alpha-tantalum, under uniaxial strain of +1% in the [001] direction
functional: r2SCAN
electrical resistivity at 300 K: 14 μΩ-cm
experimental value: unstrained Ta (Im-3m): resistivity 13 μΩ cm (293 K)